Calculated properties

| formula | space group | system | theory | remark | result | expt. |
|---|---|---|---|---|---|---|
| YSc₄In₃N₈ | C2/m | neutral v_N center (next to 1 In and 5 Sc), pure-element reservoirs, 32-atom supercell | GGA-PBEsol | - | E_f 3.1 eV | - |
| Pb₂Sn₄ZnHgSe₈ | C2/m | - | r²SCAN | - | E_f -0.4 eV per atom | - |
| RhNi₂Zn₃ | P4/mmm | Co_Ni center, 1 out of 8 | GGA-PBEsol | - | energy of substitution 0.5 eV | - |
| TaH2 | Fm-3m | (111) surface, 15.6 Å film | DFT-LDA | - | surface energy 1.4 J/m^2 | - |
| ZnSe (zinc monoselenide) | R3m | - | HSEsol | - | theoretical band-gap energy 2.2 eV | ZnSe (F-43m): band gap = 2.58 eV (298 K) |
| MgMnBi₂S₄Br₂(100) slab | C2/m | 12.5 Å slab | GGA-PBEsol | not the ground state | ionization energy 4.0 eV | - |
| Ge₂SnTe₄(110) slab | C2/m | 7.7 Å slab | MS1 | - | theoretical band-gap energy 0.0 eV | - |
| RbKMgH4 | I4mm | (100) surface, 6.1 Å film | HSE | - | surface energy 0.3 J/m^2 | - |
| ScGaN₂ | R3̄m | neutral Ga_Sc center, pure-element reservoirs, 28-atom supercell | LAK | doubtful: it includes the strain energy of another functional's geometry | E_f 3.7 eV | - |
| BiAlTe₃(010) slab | P2₁/m | 12.4 Å slab | HISS+SOC | - | theoretical band-gap energy 1.2 eV | - |
| Hf2NiAl3 | P63/mmc | Zr substituting for Hf, 1 in 12 | r²SCAN+rVV10 | - | energy of substitution -0.1 eV | - |
| Ni₂Cu(010) slab | C2/c | 8.6 Å slab | HSE | - | theoretical band-gap energy 0.0 eV | - |
| purple plague (gold dialuminide) | - | (311) facet, 5.4 Å slab | HSE | - | theoretical band-gap energy 0.0 eV | bulk AuAl2 (Fm-3m): band gap = 0 eV (a metal, no gap) |
| ScRu4Sn6 | I-42m | (001) surface, 9.8 Å film | HSE | - | electronic density of states near the Fermi level (within about 0.2 eV) 0.425 states/eV per atom | - |
| Hf2CrB6 | P6/mmm | (10-10) surface, 9.2 Å film | HSE | doubtful: it includes the strain energy of another functional's geometry | surface energy 3.3 J/m^2 | - |
| In₄GaAs₂Sb₃ | I4̄m2 | - | HSE | - | theoretical band-gap energy 0.2 eV | - |
| Y₃MoC₃ | Cmcm | neutral v_Y center (site 1 of 2), 28-site supercell | HSE | - | electronic density of states near the Fermi level (within about 0.4 eV) 0.206 states/eV per atom | - |
| Pb₃Sn₃Te₂Se₄ | Cm | - | r²SCAN | doubtful: it includes the strain energy of another functional's geometry | ΔE_mix vs. P3̄m1 PbSnTe₂ and P3̄m1 PbSnSe₂ 13.31 meV/atom | - |
| Cs₂MnF₅ | P4/mmm | Cd_Mn center, 1 out of 4 | HSE | not the ground state; doubtful: the result may owe much to the strain of another method's geometry | theoretical largest energy gap near the Fermi level 1.644 eV; theoretical HOMO-LUMO energy gap ΔEHL 1.644 eV | - |
| Ga₄SnSb₂Te | Fmm2 | - | GGA-PBEsol | - | GH 26.41 GPa; isotropic Young's modulus in the Voigt–Reuss–Hill (VRH) scheme 66.59 GPa; Poisson's ratio (Voigt–Reuss–Hill average) 0.261; longitudinal wave velocity of the polycrystalline aggregate 3.856 km s⁻¹; S-wave velocity of the polycrystalline material 2.194 km s⁻¹; Debye temperature from elastic constants 236.1 K | - |
| Rh2PtIn | I4/mmm | - | v2-sregTM | - | electronic density of states near the Fermi level (within about 0.4 eV) 1.083 states/eV per atom | - |
| CaMg₂SbAs | P3m1 | - | PET-OMAD-S+D3(BJ) (machine-learned potential) | - | average volume per atom 24 Å^3/atom | - |
| Ir₂CoGe₄(110) slab | C2/m | 9.8 Å slab | PBEsol+DMFT | - | largest long-lived d-shell local moment in the paramagnetic state 0.175 μ_B; largest instantaneous d-shell magnetic moment 1.373 μ_B; mass enhancement m*/m 1.112 | - |
| Pd₆Ag₅Sn | P2/m | neutral Ag_Pd center (next to 6 Ag, 4 Pd and 2 Sn), pure-element reservoirs, 24-atom supercell | r²SCAN+SOC | doubtful: it includes the strain energy of another functional's geometry | E_f 0.4 eV | - |
| Rb₂NaRhCl₆ | P3̄m1 | - | PBEsol+DMFT | - | largest long-lived d-shell local moment in the paramagnetic state 0.000 μ_B; largest instantaneous d-shell magnetic moment 1.082 μ_B | - |
| Ni₄AuAl₃ | P4/mmm | Zn_Al center (site 1 of 3), 1 out of 12 | HSE | - | energy of substitution 1.1 eV | - |
| SrMg₄Ge₃ | P4/mmm | Ca_Sr center, 1 out of 4 | GGA-PBEsol | - | energy of substitution 0.3 eV | - |
| Zr₄VCN₄(110) slab | I4mm | 4.5 Å slab | r²SCAN | - | electronic density of states near the Fermi level (within about 0.2 eV) 0.457 states/eV per atom; spin polarization near the Fermi level 5.38 %; highest spin magnetic moment among all atomic sites 1.699 μ_B | - |
| GeSi₃C | R3m | Al_Si center (site 3 of 6), 1 out of 18 | GGA-PBEsol | doubtful: it relaxed to a cell whose proportions differ from the given one's by over 8% | energy of substitution 1.1 eV | - |
| LuFe2Si2 | I4/mmm | (100) surface, 7.7 Å film | GGA-PBEsol | - | surface energy 2.6 J/m^2 | - |
| KTlSe₂(101) slab | I4/mcm | 13.2 Å slab | HSE | - | theoretical band-gap energy 2.1 eV | - |
| PtNiAgAl₃ | P3m1 | - | r²SCAN | - | E_f -0.4 eV per atom | - |